Computed values

| crystal | symmetry | case | functional | remark | E − E_min, E_min being r2SCAN's most stable Br site (2 Si and 4 Ru neighbours, host Si off its ideal sites), without zero-point correction [eV] |
|---|---|---|---|---|---|
| RuSi | Pm-3m | interstitial Br, another low site, Br takes a site of Si and pushes that atom out, Br next to 8 Ru and 7 Si, host Si displaced off the lattice sites, 0.13 Å from the nearest ideal Si site | r2SCAN+rVV10 on rescaled r2SCAN geometries | not checked against measurements; the small cell strains the interstitial, raising its energy | 0.19 |